Computed values

InOCl(001) [Pmmn], against: CdTe by band alignment (HSE06, as a correction to r2SCAN+rVV10) → barrier height for electron injection from CdTe (HSE06) -0.65 eV, valence-band discontinuity ΔEv seen by holes from CdTe (HSE06 hybrid functional) 3.02 eV, lower of the HSE06 electron and hole injection barriers from CdTe -0.65 eV